Task: estimate the r2SCAN result for the (100) surface of Fe8Co3Ga (P4/mmm).
Answer: E_surf 2.37 J m⁻²

Q: What does r2SCAN give for the palladium sulfide Pd₃S (Cmcm, no. 63) (spin-orbit: if heavy)?
A: The phonon-limited resistivity at 300 K along the most conductive direction (r2SCAN, with any spin-orbit correction) is 18.40 uOhm cm, the resistivity anisotropy ρ_max/ρ_min (r2SCAN, with any spin-orbit correction) is 2.63, the electron-phonon resistivity at 77 K in the Ziman approximation is 5.40 uOhm cm, the phonon-limited TCR at 300 K (r2SCAN, including any SOC correction) is 0.360 % per K, the τ_Drude (300 K, r2SCAN, SOC-corrected where applicable) is 20.8 fs and the ħω_p (r2SCAN, incl. any SOC correction) is 2.80 eV.

Task: estimate the r²SCAN+rVV10 result for a (001)-oriented surface of As8 Cd1 In4 Sn2 Zn1 (P-4, no. 81).
Answer: E_surf 0.80 J m⁻²

Q: What does r²SCAN, with HSE06's ε∞ give for Al2VO5 (C2/c)?
A: The highest Γ-point phonon frequency including LO–TO splitting is 932 cm⁻¹ and the zero-frequency birefringence is 0.86.

Q: What does r²SCAN+rVV10 give for indium monoselenide (Pnma, no. 62)?
A: The D_calc is 5.49 g/cc, the signed distance to the hull of all other phases (positive above) is 18 meV per atom and the E_coh is 3.30 eV atom⁻¹.
Measurements on InSe (phase not stated) find a density of 5.55 g/cm³.

Task: estimate the r²SCAN with the gap of HSE06, with independent particles result for the sodium selenide Na₃Se₄ (C2, no. 5) (gap: HSE06, wavelength: 193, period: 100, width: 30, height: 150).
Answer: thin-film refractive index (n) at λ = 193 nm 1.89 and imaginary refractive index k of the film at 193 nm 1.12

Q: What does r2SCAN give for a (001)-oriented surface of ThCr2Si2-type TlCo₂S₂?
A: The E_vac − EF is 3.32 eV.

Q: What does HSE06 give for As4 Br1 Ca2 Pr3 (R-3m, no. 166) (remark: 4f levels left out)?
A: The computed smallest direct band-gap energy Eg,dir is 0.83 eV.

Task: estimate the r2SCAN result for the Ba-Ag compound Ba₃Ag (Pnma, no. 62) (remark: the magnetic order is undecided).
Answer: largest atomic magnetic moment 0.08 μ_B, saturation magnetization 0.05 T and absolute spin polarisation at the Fermi level 20 %

Task: estimate the MPB, on r²SCAN+rVV10 with the gap of HSE06 result for B5C2 (C2/c).
Answer: minimum wavelength for anomalous GVD in a waveguide 505 nm

Q: What does HSE06 give for Hf6CCl12 (R-3)?
A: The computed smallest direct band-gap energy Eg,dir is 1.16 eV.

Task: estimate the r2SCAN result for a (112)-oriented surface of magnesium indium nitride Mg₆In₂N (P4/mmm, no. 123).
Answer: E_surf 0.77 J m⁻²

Task: estimate the r2SCAN result for the potassium lithium chromium oxide KLiCrO₄ (Cc, no. 9).
Answer: magnetic moment 0.00 μ_B/atom

Task: estimate the r2SCAN result for the (001) surface of AlSi2ON3 (P21/m).
Answer: E_surf 1.44 J m⁻²

Task: estimate the r²SCAN+U result for the thallium vanadium oxide Tl₅V₃O₁₂ (C2/c, no. 15).
Answer: magnetic moment 0.00 μ_B/atom

Task: estimate the r2SCAN result for Ba3 C6 F5 (P3m1, no. 156).
Answer: reflectivity difference ΔR between polarisations at λ = 633 nm 79 points, mean imaginary relative permittivity ε″ due to interband transitions in the 800–2500 nm range 0.3, ⟨σ_abs⟩/V over the 700–1350 nm band for a small sphere in H₂O 37.6 μm² per μm³ and ⟨σ_abs⟩/V over the 400–700 nm band for a small sphere in H₂O 4.5 μm² per μm³